## interface between Sn(100) and NaF(001) (rock salt type)
r2SCAN+rVV10 results
vertical distance across the interface: 3.31 Å

## interface between Sn(100) and CaF₂(110) (fluorite type)
r2SCAN+rVV10 results
vertical distance across the interface: 3.08 Å